Computed values

PBEsol+D3(BJ) run on Ba2CdPoO6 (Fm-3m), N substituting for O, 1 in 24 finished: total spin moment per cell = 1.076 μB, largest local spin magnetic moment μ_spin = 0.893 μB
DFT (r2SCAN) run on TiTlCs2Cl6 (R-3), Se_Cl, 1/18 substitution finished: total spin moment per cell = 2 μB, largest local spin magnetic moment μ_spin = 0.872 μB